Simulation summary

When the reaction AsH3(g) + H* → AsH2* + H2(g) (exchange with a surface group; the two bonds swap partners) at a surface Si atom that is rebonded to a step on Si(001)-(2×1)-H surface with SB steps (rebonded) (4.73 nm² cell) is calculated with r²SCAN+rVV10, the TS distance between the As and Si atoms that become bonded is 2.82 Å, the R(H-H) in the transition-state geometry, new bond is 0.95 Å, the TS bond length of the As–H bond that is cleaved is 1.82 Å, the TS bond length of the Si–H bond that is cleaved is 1.81 Å and the lower bound on the imaginary vibrational wavenumber of the transition state is 927 1/cm.